At the PBEsol on r2SCAN geometries level, Na interstitial in a-Na2Si2O5 (EF halfway between the valence and conduction band edges) (remark: not checked against measurements; a learned potential made the glass) shows a thermodynamically stable charge state of 1 e.